Calculated properties

r²SCAN run on Zn₃CdSe₄ (P4̄3m), (331) surface finished: surface energy = 0.53 J/m2
r2SCAN+rVV10 run on MgGa2GeN4 (I-42m), (110) surface finished: surface energy = 2.19 J/m2
r2SCAN+rVV10 run on Ag₃SbTe₃ (R3̄), (21̄1̄3) surface finished: surface energy = 0.36 J/m2
r²SCAN run on ZrTaOs (Imma), (100) surface finished: surface energy = 2.75 J/m2
r2SCAN+rVV10 run on chalcopyrite Ga₂AsP, (110) surface finished: surface energy = 0.95 J/m2
r²SCAN run on ScZr4N4 (I4/m), (100) surface finished: surface energy = 1.97 J/m2
r²SCAN run on SnAlPd₄Mn₂ (R3̄m), (011̄8) surface finished: surface energy = 1.27 J/m2
r²SCAN run on AlHg₂CuS₄ (I4̄2m), (001) surface (remark: may be polar) finished: surface energy = 1.29 J/m2
r2SCAN+rVV10 run on chalcopyrite MgSiAs2 (I-42d), (116) surface finished: surface energy = 0.97 J/m2
r²SCAN run on YScO3 (Pnma), (001) surface finished: surface energy = 1.50 J/m2
r2SCAN+rVV10 run on HgGa4Sb4Te (R3m), (11-20) surface finished: surface energy = 0.57 J/m2
r²SCAN run on Al₂Ni₆Y₃ (Im3̄m), (100) surface, non-spin-polarized finished: surface energy = 1.66 J/m2
r²SCAN run on 312 MAX phase SnTi₃C₂, (0001) surface finished: surface energy = 1.80 J/m2
r²SCAN run on Cu7Zn9 (Pm-3m), (321) surface finished: surface energy = 1.38 J/m2
r²SCAN run on γ-indium(III) selenide, (101̄0) surface finished: surface energy = 0.37 J/m2
r²SCAN run on C15 Zn₂Zr (Fd3̄m), (211) surface finished: surface energy = 1.73 J/m2
r²SCAN run on GaCdSbS (R3m), (011̄8) surface finished: surface energy = 0.48 J/m2
r²SCAN run on barium peroxide (BaO₂) (Pa3̄), (100) surface (remark: perhaps lowered by a distortion) finished: surface energy = 0.27 J/m2
r2SCAN+rVV10 run on Ag4Sn3Se8 (R-3m), (01-12) surface finished: surface energy = 0.42 J/m2
r²SCAN run on GaIn₃N₄ (Cm), (111̄) surface finished: surface energy = 1.44 J/m2
r²SCAN run on CoLi₄TeO₆ (C2), (110) surface (remark: may be polar) finished: surface energy = 0.94 J/m2
r²SCAN run on Sc₆SbO₁₂ (R3̄), (213̄4) surface finished: surface energy = 1.04 J/m2
r2SCAN+rVV10 run on PbS₃ (P2₁/m), (103̄) surface finished: surface energy = 0.25 J/m2
r²SCAN run on Cd₂CaSb₂ (P3̄m1), (101̄2) surface finished: surface energy = 0.50 J/m2